Simulation summary

Formula & Case & Theory & Remark & Result \\
\hline
bare TiN(100) & reaction [C2H4S2]H* + MoO2Cl2 → [C2H4S2]MoO2Cl* + HCl at a full inhibitor layer of 1,2-ethanedithiol (bound by ethanedithiol → C2H5S2* + ½ H2; 3.4 per nm²), 1.78 nm² cell & optB88-vdW//r2SCAN+rVV10 & not checked against measurements; a higher saddle may lie on the way; an unconfirmed saddle; the reference layer relaxed to a lower form & ΔE‡ relative to the separated reactants -1.09 eV; barrier height measured from the adsorbed state 0.87 eV \\
bare Ru(0001) & reaction [C4H8O3P]H* + RuO4 → [C4H8O3P]ORuO2(OH)* at a full inhibitor layer of butylphosphonic acid (bound by BuPO3H2 → PC4H10O3* + ½ H2; 5.7 per nm²), 1.57 nm² cell, gas at 10 Pa & transition-state theory on r2SCAN+rVV10 & not checked against measurements; each molecule is taken to wait as the bound ion; the adsorbed precursor is ionized, so this holds only at about one per cell; the reference layer relaxed to a lower form; with estimated vibrations & log10 of the pre-exponential factor for the reaction from the adsorbed state in s⁻¹ at 250 °C 10.9; log10[k(250 °C)/s⁻¹] for the adsorbed precursor state reacting -1.4 \\
W(110) (clean surface) & reaction Zr(NMe2)4 → Zr(NMe2)3* + NMe2* (Zr(NMe2)4 = tetrakis(dimethylamido)zirconium) at a full inhibitor layer of butanethiol (bound by BuSH → C4H9S* + ½ H2; 6.1 per nm²), 1.48 nm² surface unit cell, gas-phase pressure of 10 Pa & transition-state theory on rev-vdW-DF2//r2SCAN+rVV10 & not checked against measurements; a surface atom is drawn up, over an unknown barrier; from a constrained structure, not a true saddle; the final products' energy is unknown; with estimated vibrations & log10 of the net turnover frequency in s⁻¹ at 150 °C, neglecting competing reactions -105.6; log10 of the net turnover frequency in s⁻¹ at 250 °C, neglecting competing reactions -86.7; log10 of the net turnover frequency in s⁻¹ at 350 °C, neglecting competing reactions -73.8 \\
amorphous HfO$_{2}$ with 6.7 OH/nm² & GeCl4 adsorbed, 1.19 nm² surface unit cell, gas-phase pressure of 10 Pa & transition-state theory on rev-vdW-DF2//r2SCAN+rVV10 & not checked against measurements; one patch of a glass that a learned potential made & base-10 logarithm of the equilibrium fractional coverage of the intact adsorbate at 250 °C, without reactions -5.2 \\
Cu(100) (clean surface) & (cyclopentadienyl)tris(dimethylamido)hafnium adsorbed, A = 1.01 nm² per cell & rev-vdW-DF2//r2SCAN+rVV10 & this method missed its lab check on desorption; crowded by its periodic images; the adsorbed molecule has a nearly broken bond & molecular adsorption energy (negative if bound) -1.19 eV \\
methylated amorphous SiO2 (a model of SiOCH), with 2.8 Si-CH3 and 1.4 OH per nm², carrying the product of O-H* + Mo(NMe2)4 → O-Mo(NMe2)3* + HNMe2 & reaction Mo(NMe2)3* + H2 → MoH(NMe2)2* + HNMe2, 1.45 nm² cell & HSE06-D3(BJ)//r2SCAN+rVV10 & not checked against measurements; a structure isn't fully relaxed; one patch of a glass that a learned potential made; the reference surface isn't in its lowest form; the reference surface relaxed to a lower form; the slab may have a lower form & energy change of reaction from isolated reactants to adsorbed products -0.16 eV; E(separated products) − E(separated reactants) 0.64 eV; product desorption energy 0.80 eV \\